| Formula | Space group | System | Functional | Density of states within about 0.4 eV of the Fermi energy [states/eV per atom] |
|---|---|---|---|---|
| Zn15In | P-6m2 | Au substituting for Zn (site 3 of 5), 1 in 45 | DFT (r2SCAN) | 0.197 |